Simulation summary

| Formula | Symmetry | Case | Theory | Result | observed |
|---|---|---|---|---|---|
| wurtzite-stannite Cu2CdSiS4 | - | - | hybrid DFT (HSE06) | calculated direct band gap 2.340 eV | band gap 2.45 eV (orthorhombic) |
| Al4S4TeSe | Cm | -3% biaxial strain in the (100) plane | HSE06+D3(BJ) | calculated direct band gap 1.683 eV; strain energy 20.95 meV atom⁻¹; ⟨σ_∥⟩ (tension positive) -5.543 GPa | - |
| cubic Ca2Si | - | uniaxial strain ε = +1.5% along [001] | r2SCAN+D3(BJ) | calculated direct band gap 0.743 eV | unstrained Ca2Si (Pnma): band gap 0.9 eV (298 K, from conductivity slope or optical absorption edge, not stated which) |
| Mg2CdO3 | P-3m1 | at 4 GPa | GW (G0W0 from r2SCAN) | calculated direct band gap 4.340 eV | - |
| SnCd4S2Te3 | R3m | - | hybrid DFT (HSE06) | calculated direct band gap 1.038 eV | - |
| HgZn7S6Te2 | P3m1 | +2% biaxial strain parallel to (0001) | GW (G0W0 from r2SCAN) | calculated direct band gap 1.281 eV | - |
| ZnAl2Te4 (zinc aluminum telluride) | P-42m | - | B3LYP | calculated direct band gap 2.703 eV | - |
| In2AlAsSb2 | P3m1 | - | hybrid DFT (HSE06) | calculated direct band gap 0.170 eV | - |
| Cd3PBrI2 | Pm | uniaxially strained by +1.5% along [010], zero transverse strain | DSH | calculated direct band gap 2.917 eV | - |
| CdHgZn2Se4 (cadmium mercury zinc selenide) | I-4 | - | hybrid DFT (HSE06) | calculated direct band gap 1.359 eV | - |
| RbMg4P2As | P4/mmm | uniaxial strain ε = +3.6% along [100] | DFT (r2SCAN) | calculated direct band gap 1.777 eV | - |
| In4AlAs3Sb2 | Cm | - | HISS+SOC | calculated direct band gap 0.583 eV | - |
| B3GaN4 | P3m1 | - | MGGAC | calculated direct band gap 3.802 eV | - |
| BaSr5SSe3Te2 | Cm | uniaxial strain ε = -2.4% along [100] | DD-RSH-CAM | calculated direct band gap 3.380 eV | - |
| Zn2Cd2SeTe3 | Amm2 | - | N12-SX | calculated direct band gap 1.378 eV | - |
| Ca2PbBr6 (calcium lead bromide) | C2/m | - | hybrid DFT (HSE06) | calculated direct band gap 4.374 eV | - |